First-principles data

Calculations on an O atom (neighbours Zn at 1.92 Å (which has 3 O), In at 2.14 Å (5 O), Zn at 2.25 Å (4 O), In at 2.37 Å (3 O); 2.11 Å from the defect) at an O vacancy holding one H (charge -1; as H on metal; the missing O was bonded to 1 In, 1 Ga and 1 Zn; nearest metals Zn at 1.6 Å, Ga at 2.1 Å, In at 2.7 Å, In at 3.6 Å and In at 3.7 Å) in amorphous InGaZnO4 of low density (5.24 g/cm³) with HSE06 on r²SCAN geometries (remark: such values missed their lab check; a learned potential made the glass; metals trap two of the electrons, and in HSE06 such forms are almost never as stable as charge +1; includes a lasting rearrangement of the glass) yield a quadrupole coupling C_Q of ¹⁷O of -3.13 MHz and a field-gradient asymmetry η of 0.89.